Calculated properties

Calculations on lutetium-doped HfO2, monoclinic P21/c polymorph, 6.25% cation-site substitution, 1.56% of O sites vacant as compensation (Hf30Lu2O63 SQS supercell, one configuration, matched to the polar phase's (001) plane at 0% biaxial strain, own lowest-energy orientation) with HSE06 on r²SCAN+rVV10 geometries (remark: not checked against measurements) yield a ΔE relative to the polar Pca2_1 film of -51.1 meV per formula unit.

Calculations on a hydrogen–hydrogen defect pair (H_i–H_i) in CuAu-I ordered As2GaIn (In and Ga in alternate (001) planes (the real alloy is mostly random), charge 0, Cs symmetry, local vibrational mode: the 2nd highest of 4, mainly a rattling of the whole H2 molecule) with r2SCAN (remark: less sure, as it changed much with one k-point) yield a fraction of the mode's kinetic energy on one of the two H atoms of the defect of 0.50, a mode kinetic energy fraction on the second of the defect's two H atoms of 0.49 and a polar angle θ of the displacement relative to c (one H of the two in the defect) of 72 °.